DFT results

According to r2SCAN, monoclinic NaAm3Ti2Sb2O14 [C2/m] has an electron mass 21° off the [101] direction of 6.0 m_e, a b-axis electron effective mass of 7.7 m_e and an electron mass 14° off the [10−1] direction of 8.7 m_e.
According to r2SCAN, InAsO4 [I41/a] has a me* (∥ ab) of 0.23 m_e and an electron m* (∥ c) of 0.25 m_e.